{"compound": "rutile SnO2", "system": "(110) surface, 13.5 Å film", "method": "MACE-MPA-0 (machine-learned potential)", "surface energy [J/m2]": 1.05}
{"compound": "Tl2BiSbSe4", "space_group": "C2/m", "system": "(010) surface, 6.3 Å film", "method": "PET-OMat-S (machine-learned potential)", "surface energy [J/m2]": 0.44}
{"compound": "Ba2S3", "space_group": "I41md", "system": "(110) surface, 6.2 Å film", "method": "optB88-vdW", "remark": "doubtful: it includes the strain energy of another functional's geometry", "surface energy [J/m2]": 0.68}
{"compound": "Li2PdIn", "space_group": "F-43m", "method": "DFT (PBEsol)", "volume [Å³/atom]": 15.7}
{"compound": "ScCu2AlO4", "space_group": "P-3m1", "system": "neutral Sc vacancy (V_Sc), 32-atom cell", "method": "DFT-LDA", "remark": "doubtful", "net spin moment of the cell [μB]": 0.000, "largest spin moment on one atom [μB]": 0.000}
{"compound": "BiSbSe3", "space_group": "R3m", "system": "sheet, 1 layer", "method": "r²SCAN+rVV10", "remark": "doubtful", "electron affinity [eV]": 4.98}
{"compound": "InAl3N4", "space_group": "P3m1", "system": "neutral In vacancy (V_In), 32-atom cell", "method": "HSE06+D4", "remark": "doubtful", "computed widest gap near the Fermi level [eV]": 0.789, "net spin moment of the cell [μB]": 3}
{"compound": "GeP", "space_group": "C2/m", "system": "sheet, 2 layers", "method": "revPBE+D3(BJ)", "remark": "doubtful: it includes the strain energy of another functional's geometry", "cleavage energy [J/m2]": 1.12}
{"compound": "Na6ZnSn2", "space_group": "C2/m", "system": "(010) surface, 8.2 Å film", "method": "DFT (PBE)", "surface energy [J/m2]": 0.39}
{"compound": "TiWO5", "space_group": "Pmn21", "system": "(100) surface, 7.6 Å film", "method": "r2SCAN meta-GGA", "electron affinity [eV]": 4.68}
{"compound": "Zr2Si3Ge", "space_group": "C2", "system": "(100) surface, 9.0 Å film", "method": "DFT (PBE)", "density of states within about 0.2 eV of the Fermi level [states/eV per atom]": 0.477}
{"compound": "Cs2PdHgCl6", "space_group": "I4/mmm", "method": "PW91", "energy of formation [eV/atom]": -1.37}
{"compound": "θ-Al2O3", "space_group": "C2/m", "system": "(001) surface, 10.9 Å film", "method": "DFT (PBEsol)", "electron affinity [eV]": 3.85, "expt.": "Al2O3 (phase not stated): electron affinity 1.35 eV"}
{"compound": "CrMn3O8", "space_group": "R-3m", "system": "2D form, 2 layers", "method": "PBE+D3(BJ)", "mean distance to the nearest neighbour [Å]": 1.915, "height between the outermost atoms [Å]": 6.496, "mean spacing of the layers [Å]": 4.575}
{"compound": "KPbP", "space_group": "Imma", "method": "r2SCAN meta-GGA", "remark": "doubtful", "density of states within about 0.4 eV of the Fermi level [states/eV per atom]": 0.233}
{"compound": "NaLiTiCoO4", "space_group": "Cm", "method": "PET-OMat-S (machine-learned potential)", "volume [Å³/atom]": 10.3}